First-principles data

orthorhombic VIn₁₅ [Fmm2], middle impurity pair / PBEsol / electronic density of states near the Fermi level (within about 0.4 eV) 0.527 states/eV per atom / spin polarisation in the vicinity of the Fermi level 11.04 % / cell spin magnetic moment 5.383 Bohr magnetons / maximum local spin moment 2.521 Bohr magnetons
rhombohedral BaNiSn₂(112̄0) slab [R3̄m], d_slab = 6.5 Å / r2SCAN / workfunction 3.29 eV
monoclinic Ir₂Rh₃(010) slab [P2₁/m], d_slab = 5.7 Å / PBEsol / E_surf 3.03 J/m²
orthorhombic PdNiGeSi [Pmc2₁] / PBEsol / cell volume per atom 13.8 Å³ per atom
tetragonal Sr₂MgAu₄Si₃ [P4̄m2], point defect Ni_Si (4-fold site), substitution level 1/12 / MACE-MPA-0 (machine-learned potential) / ΔE_sub 0.88 eV
trigonal Ba₅Cr₅O₁₄ [P3̄m1], point defect Ta_Cr (site 3 of 3), substitution level 1/5 / HSE06 (remark: not the ground state; doubtful: the run may have ended in a false, metastable or unconverged electronic or spin state) / calculated widest DOS gap near the Fermi level EF 2.631 eV / calculated occupied-unoccupied gap 2.631 eV / cell spin magnetic moment 9 Bohr magnetons
MgZn5Se4Te2 [P31m] / HSE06 / calculated widest DOS gap near the Fermi level EF 2.286 eV / calculated occupied-unoccupied gap 2.286 eV
In3P2As [C2] / PET-OMAD-S (machine-learned potential) / cell volume per atom 26.3 Å³ per atom
hexagonal Ti₆InSb₂(101̄0) slab [P6̄2m], d_slab = 12.5 Å / PBEsol / E_surf 1.78 J/m²
monoclinic ThZrTiO₆ [Cm] / r2SCAN / calculated direct band gap 3.798 eV
orthorhombic LaBrI₂ [Cmcm] / rVV10 / mh* (harmonic average over directions) 0.680 m₀ / modulus of rigidity (Hill average) 9.94 GPa / VRH-averaged elastic modulus E 25.95 GPa / ν_VRH 0.305
cubic PbTe₂(001) slab [Pa3̄], d_slab = 11.4 Å / r2SCAN+rVV10 / electron affinity χ 3.80 eV
trigonal Ba₂Bi₂Se₅ [P3̄m1], point defect Te_Se (next to 3 Bi), substitution level 1/20 / HSE06+D3(BJ) / calculated widest DOS gap near the Fermi level EF 0.953 eV / calculated occupied-unoccupied gap 0.953 eV
tetragonal La₂Rh₄ZnGa₃ [P4̄m2], point defect Ni_Zn, substitution level 1/4 / BEEF-vdW (remark: doubtful: it includes the strain energy of another functional's geometry) / ΔE_sub 0.72 eV
tetragonal SrFeRhP₂ [I4̄m2] / HSE06 / calculated electronic band gap 0.00 eV
zinc telluride (ZnTe), point defect Mo_Zn, substitution level 1/16 / HSE06 / ΔE_sub 3.58 eV
monoclinic WTi₃Mo₂C₆ [C2/m] / SevenNet-0 (machine-learned potential) (remark: without LO-TO splitting) / ω_max(Γ) 635 cm⁻¹
MgAgInSe3 [Cm], (010) surface, 8.5 Å film / PBEsol / E_surf 0.35 J/m²
RuPtNiAl3 [P4mm], Zn substituting for Pt, 1 in 4 / PBEsol / ΔE_sub 1.95 eV
rhombohedral Ta₂CSb₂ [R3̄m], point defect W_Ta, substitution level 1/14 / r2SCAN+D3(BJ) / electronic density of states near the Fermi level (within about 0.4 eV) 0.419 states/eV per atom
orthorhombic CoVO₄(110) slab [Cmcm], d_slab = 13.5 Å / PBEsol / net spin moment 0.11 Bohr magnetons per atom
orthorhombic Cr₂NiCN [Cmc2₁] / PBEsol / spectral reflectance at 589 nm 56.19 % / RI at 589 nm 3.664 / extinction coefficient at 589 nm 3.421 / RI at 193 nm 1.756 / extinction coefficient at 193 nm 2.299
Zn2Sn2PAs3 [C2], S substituting for P, 1 in 4 / SCAN+rVV10 (remark: doubtful: it includes the strain energy of another functional's geometry) / ΔE_sub -0.01 eV
monoclinic indium vanadate [C2/m], point defect Mn_In (site 2 of 2), substitution level 1/4 / optB88-vdW / calculated occupied-unoccupied gap 0.336 eV